Computed values

Calculations on FeIrO4 [P2/c] (temperature: 300) with Boltzmann equation in r²SCAN yield an average relative linewidth ⟨Γ/ω⟩ at 300 K from the r2SCAN phonon Boltzmann equation of 1.36 % and a wave-like tunneling fraction of the lattice thermal conductivity at 300 K from the Boltzmann transport equation with r2SCAN of 1.94 %.
As measured, CaAl2O4 (P21/c) has a formation enthalpy of -2321.3 kJ/mol (298 K). Calculations on calcium monoaluminate (CaAl2O4) [P21] with HSEsol yield a heat of formation of -3.22 eV/atom.
With r2SCAN, we obtain for CdSc2O4 [Fd-3m] a heat of formation of -3.11 eV/atom.
With HSE06, we obtain for ScIn(BO3)2 [R-3] (temperature: 300) a c-axis lattice thermal conductivity at 300 K from the Boltzmann transport equation with HSE06 of 12.00 W m-1 K-1.
With r2SCAN, we obtain for Sr4In2O7 [P21/c] a ρ_calc of 5.46 g/cc, a decomposition energy ΔEd (compound minus competing phases) of 97 meV atom⁻¹ and an E_coh per atom of 4.93 eV/atom.
With r²SCAN+DMFT at 600 K with no U on the anions, paramagnetic, from the conductivity under 0.5 eV, we obtain for ScTi2N3 [Immm] a plasma energy from the DMFT conductivity integrated up to 0.5 eV of 5.95 eV.
Calculations on Ag3ScCl6 [R-3] with HSE06 yield a calculated bandgap energy of 4.37 eV.
With r2SCAN, we obtain for Rb2AuI4 [P4/mmm] a shear modulus G of 5 GPa and a Young modulus of 13 GPa.
Calculations on the (21-31) surface of ThRhGa [P-62m] with r2SCAN yield a specific surface energy of 1.41 J/m2.
Calculations on the (001) surface plane of Na2PdO2 [Cmc21] with r²SCAN+rVV10 (remark: may be polar) yield a specific surface energy of 0.74 J/m2.
Calculations on scandium sesquitelluride (Sc2Te3) [C2/m] with r²SCAN+rVV10 yield a bulk modulus of 43 GPa.
With r2SCAN, we obtain for Zr5Re [C2/m] a heat of formation of -0.08 eV/atom.
With Boltzmann equation in r²SCAN, with Ag's mass set to 300, we obtain for Sr5Ag2O8 [I4/mmm] (temperature: 300, mass of: Ag, mass: 300.0) an off-diagonal share of the phonon thermal conductivity at 300 K from r2SCAN Boltzmann transport with one atomic species assigned a different mass of 7.78 %, a Γ_4ph/Γ_total of heat-carrying phonons at 300 K (r2SCAN, BTE, mass of one element changed) of 10.6 %, a phonon MFP at 50% κL accumulation at 300 K from the r2SCAN BTE with the atomic mass of one element modified of 25.7 nm, an a-axis lattice thermal conductivity κ_lat at 300 K with mass substitution on one element (r2SCAN, phonon BTE) of 4.82 W m-1 K-1, a κL along b at 300 K (r2SCAN, phonon BTE, modified mass for one element) of 4.82 W m-1 K-1 and a r²SCAN Boltzmann transport lattice thermal conductivity κ_lat along c at 300 K with an artificial mass for one element of 5.13 W m-1 K-1.
With r²SCAN with the gap of HSE06, with independent particles, we obtain for NaTi2(AsO4)3 [R-3c] a largest principal value of the long-wavelength refractive index n∞ of 1.83 and an effective single-oscillator energy of 8.6 eV.
With Meep, on r²SCAN, we obtain for τ-manganese aluminum a wire-grid polarizer extinction ratio at 248 nm of 31.7 dB and a wire-grid transmission for the passed polarisation at 248 nm of 45 %.
Calculations on TaNb4C4 [I4/m] with phonons alone in r²SCAN, at 300 K yield an electronic mean free path ℓ at T = 300 K calculated with r²SCAN of 4.9 nm.